wurtzite ZnO (space group P63mc), Ag on Zn's site next to Li on Zn's site, charge 0, spin 1, about Cs symmetry, nucleus: O with 2 Zn at 1.98 Å, 1 Li at 2.05 Å and 1 Ag at 2.10 Å, 2.1 Å from the atom with the most spin | HSE06 hybrid DFT | ¹⁷O hyperfine coupling (A_xx + A_yy + A_zz)/3: -23.4 MHz | anisotropic ¹⁷O hyperfine coupling constant b (A∥ = a + 2b): -37.1 MHz | e²qQ/h for ¹⁷O: -9.61 MHz | quadrupolar asymmetry parameter η_Q: 0.30 | Voronoi atomic spin population ρ: 0.502 electrons | s-orbital spin population in the atom's PAW sphere: 0.009 electrons
monoclinic zirconium dioxide (space group P21/c), complex formed by an Al substitutional on Zr and an O monovacancy, charge 0, spin 1/2, on the O site with 3 Zr at a mean 2.09 Å, about C1 symmetry, nucleus: O with 1 Al at 1.92 Å and 2 Zr at 2.04 to 2.07 Å, 3.7 Å from the atom with the most spin | DD-PBE0 on HSE06 geometries | ¹⁷O hyperfine coupling (A_xx + A_yy + A_zz)/3: -12.2 MHz | anisotropic ¹⁷O hyperfine coupling constant b (A∥ = a + 2b): -2.18 MHz | Voronoi atomic spin population ρ: 0.035 electrons
α-aluminum oxide (space group R-3c), complex formed by a Mg substitutional on Al and a Mg substitutional on Al, charge +1, spin 3/2, about C1 symmetry, nucleus: O with 4 Al at 1.87 to 2.03 Å, 3.84 Å from the atom with the most spin | PBEsol on HSE06 geometries (remark: the ground state is unsure) | ¹⁷O hyperfine coupling (A_xx + A_yy + A_zz)/3: -1.68 MHz | anisotropic ¹⁷O hyperfine coupling constant b (A∥ = a + 2b): -4.53 MHz | e²qQ/h for ¹⁷O: 1.42 MHz | Voronoi atomic spin population ρ: 0.089 electrons
monoclinic HfO2 (space group P21/c), Ca on Hf's site next to S on O's site, charge -1, spin 1/2, on the O site with 3 Hf at a mean 2.08 Å, about C1 symmetry, nucleus: O with 3 Hf at 2.09 to 2.20 Å and 1 Ca at 2.35 Å, 2.94 Å from the atom with the most spin | DD-PBE0 on HSE06 geometries (remark: this charge is never the stable one) | ¹⁷O hyperfine coupling (A_xx + A_yy + A_zz)/3: -13.3 MHz | anisotropic ¹⁷O hyperfine coupling constant b (A∥ = a + 2b): -5.54 MHz | e²qQ/h for ¹⁷O: 0.64 MHz | Voronoi atomic spin population ρ: 0.037 electrons
alpha-quartz silicon dioxide, complex formed by an Al substitutional on Si and a Sn substitutional on Si, charge 0, spin 1/2, about C1 symmetry, nucleus: O with 1 Si at 1.59 Å and 1 Al at 1.69 Å, 2.67 Å from the atom with the most spin | PBEsol on HSE06 geometries (remark: HSE06, which gave the structure, may spread the hole too far) | ¹⁷O hyperfine coupling (A_xx + A_yy + A_zz)/3: -2.08 MHz | anisotropic ¹⁷O hyperfine coupling constant b (A∥ = a + 2b): -14.5 MHz | e²qQ/h for ¹⁷O: -2.99 MHz | Voronoi atomic spin population ρ: 0.093 electrons
zircon-type hafnium orthosilicate, complex formed by an Al substitutional on Si and a F substitutional on O, charge +1, spin 1/2, about C1 symmetry, nucleus: O with 1 Si at 1.63 Å and 2 Hf at 2.13 to 2.27 Å, 2.77 Å from the atom with the most spin | r²SCAN on HSE06 geometries (remark: in a test radical the isotropic part was over 25% off the all-electron value) | ¹⁷O hyperfine coupling (A_xx + A_yy + A_zz)/3: -6.78 MHz | anisotropic ¹⁷O hyperfine coupling constant b (A∥ = a + 2b): -8.01 MHz
rutile (titania), Ni substitutional on Ti, charge +2, spin 1, about Cs symmetry, nucleus: O with 1 Ni at 1.85 Å and 2 Ti at 1.95 to 1.98 Å, 2.79 Å from the atom with the most spin, mean of 2 alike | PBEsol on HSE06 geometries (remark: a lower, rearranged state exists; the ground state is unsure; not a gapped ground state in this method) | ¹⁷O hyperfine coupling (A_xx + A_yy + A_zz)/3: 0.76 MHz | anisotropic ¹⁷O hyperfine coupling constant b (A∥ = a + 2b): 2.95 MHz | e²qQ/h for ¹⁷O: -5.90 MHz | Voronoi atomic spin population ρ: 0.028 electrons
monoclinic gallium(III) oxide, complex formed by a Cl substitutional on O and a Fe substitutional on Ga, charge +1, spin 5/2, on the O site with 3 Ga at a mean 1.91 Å and the Ga site with 6 O at a mean 2.00 Å, about C1 symmetry, nucleus: O with 3 Ga at 1.88 to 2.09 Å and 1 Fe at 2.06 Å, 2.06 Å from the atom with the most spin | PBEsol on HSE06 geometries | ¹⁷O hyperfine coupling (A_xx + A_yy + A_zz)/3: -10.3 MHz | anisotropic ¹⁷O hyperfine coupling constant b (A∥ = a + 2b): -3.13 MHz | e²qQ/h for ¹⁷O: -2.67 MHz | Voronoi atomic spin population ρ: 0.109 electrons
antiferrodistortive STO, Ru substitutional on Ti, charge 0, spin 1, about C1 symmetry, nucleus: O with 1 Ti at 1.89 Å, 1 Ru at 2.00 Å and 3 Sr at 2.68 to 2.78 Å, 2.0 Å from the atom with the most spin | PBEsol on HSE06 geometries (remark: some of the distortion may be the host's own) | ¹⁷O hyperfine coupling (A_xx + A_yy + A_zz)/3: 0.32 MHz | anisotropic ¹⁷O hyperfine coupling constant b (A∥ = a + 2b): -2.73 MHz | e²qQ/h for ¹⁷O: -3.37 MHz | Voronoi atomic spin population ρ: 0.040 electrons
MgO (magnesia), Hf substitutional on Mg, charge +1, spin 1/2, about D4h symmetry, nucleus: O with 5 Mg at 2.07 to 2.14 Å and 1 Hf at 2.17 Å, 2.17 Å from the atom with the most spin, mean of 4 alike | HSE06 hybrid DFT | ¹⁷O hyperfine coupling (A_xx + A_yy + A_zz)/3: -0.27 MHz | anisotropic ¹⁷O hyperfine coupling constant b (A∥ = a + 2b): -7.29 MHz | e²qQ/h for ¹⁷O: 0.95 MHz | quadrupolar asymmetry parameter η_Q: 0.46 | Voronoi atomic spin population ρ: 0.065 electrons | p-orbital spin population in the atom's PAW sphere: 0.020 electrons
cubic Y2O3 (space group Ia-3), Al on Y's site next to Si on Y's site, charge 0, spin 1/2, on the Y site with 6 O at a mean 2.28 Å and the Y site with 6 O at a mean 2.28 Å, about C1 symmetry, nucleus: O with 4 Y at 2.23 to 2.29 Å, 4.26 Å from the atom with the most spin | DD-PBE0 on HSE06 geometries (remark: this charge is never the stable one) | ¹⁷O hyperfine coupling (A_xx + A_yy + A_zz)/3: -17.7 MHz | anisotropic ¹⁷O hyperfine coupling constant b (A∥ = a + 2b): -3.44 MHz | e²qQ/h for ¹⁷O: -1.03 MHz | Voronoi atomic spin population ρ: 0.067 electrons